DFT results

With MS-PBEl, we obtain for a neutral Zr-on-Al antisite in Zr3Au2Al (I41/amd) (48-atom cell, from the pure elements) (remark: doubtful: it includes the strain energy of another functional's geometry) a defect formation enthalpy ΔHf of 1.58 eV.